Compound  Space group  Theory  Remark  Energy relative to the composition-weighted average of MgZnCd$_2$Te$_4$ and MgZnCd$_2$Se$_4$ in their Cm forms [meV/atom]
MgZnCd$_2$Te$_2$Se$_2$  Cm, monoclinic  PBEsol+D3(BJ)  doubtful: it includes the strain energy of another functional's geometry  28.24